compound; space group; system; method; remark; result; measured
YCl₃ (yttrium chloride); C2/m; two-dimensional structure, 2 layers; r²SCAN+D3(BJ); -; valence band maximum below the vacuum level 8.65 eV; -
InAl3; Pmmm; -; PBE; -; computed band-gap energy 0.00 eV; -
δ-molybdenum mononitride; P6₃mc; antimony-for-molybdenum substitution (Sb_Mo) (site 2 of 2), 1 in 16; r²SCAN+SOC; doubtful: it includes the strain energy of another functional's geometry; substitution energy E_sub 6.01 eV; -
GaAlB₄N₆; Cm; neutral missing nitrogen atom (v_N) (site 6 of 6), 36-atom cell, from the pure elements; r²SCAN+D3(BJ)-ATM; -; formation energy 5.39 eV; -
trigonal tellurium; P3₂21; neutral tellurium vacancy (v_Te), 27-atom cell, from the pure elements; r²SCAN+D3(BJ); doubtful; formation energy 1.26 eV; Te (P3121): vacancy formation energy = 0.8 eV (single crystal, approximate, from quenched-in acceptor concentration attributed to vacancies, quenching)
Sc₂PBr₂Cl; Pmmm; -; PBE; -; avg. distance from Cl to its 2 NNs 2.586 angstrom; -
MgZnO₂; R3m; (11-20) face, 4.9 Å film; HSE06; -; valence band maximum below the vacuum level 6.53 eV; -
In₃GaP₄; P-43m; -; PBE+D3; -; atomic volume 24.9 Å³/atom; -